the reaction HfNCl2* → HfNCl* + Cl* on Hf/N-terminated HfN(100) by rev-vdW-DF2 (remark: the program warned about an electronic state) → dTS(Hf-Cl), breaking bond 3.52 Å, magnitude of the TS imaginary frequency with the slab atoms held fixed 71 cm^-1, Bader charge on the adsorbate in the transition state (net) -1.42 e, E_ZPE(TS) − E_ZPE(IS) -0.02 eV